Simulation summary

Crystal	System	Method	Remark	Bader charge of the Hf atom [e]	Total Bader charge of the ligands [e]	Outward displacement of the Hf atom [Å]	Length of the Hf atom's shortest bond to the surface [Å]	Number of the Hf atom's remaining bonds to the surface
F-terminated m-HfO2(-111) (18.3 F nm⁻²)	top Hf atom (originally bonded to already come out onto the surface, 6.3 Å from its site, and has 6 F) carrying 1 CH3CN, reconstructed surface, 1.31 nm² cell	r²SCAN+rVV10	the surface has many rebuilt forms, and lower ones may exist; the surface is metastable, as it has a lower form	2.86	0.12	-0.57	2.09	4
F-terminated m-HfO2(-111) (18.3 F nm⁻²)	top Hf atom (originally bonded to already come out onto the surface, 6.3 Å from its site, and has 6 F) carrying 2 CO, reconstructed surface, 1.31 nm² cell	r²SCAN+rVV10	the surface has many rebuilt forms, and lower ones may exist; the surface is metastable, as it has a lower form	2.84	0.13	-0.41	2.09	4
amorphous HfF4	top Hf atom (originally bonded to 6 F) carrying 4 hfac (the surface has 4 F fewer), 1.39 nm² cell	r²SCAN+rVV10	a state may be metastable; crowded by its periodic images; one site of one small amorphous model	2.84	-2.74	2.83	2.20	1
HfF4(100)	top Hf atom (originally bonded to 6 F) carrying 1 C2H5 (the surface has 1 F fewer), 1.52 nm² cell	r²SCAN+rVV10	-	2.71	-0.38	0.02	2.02	5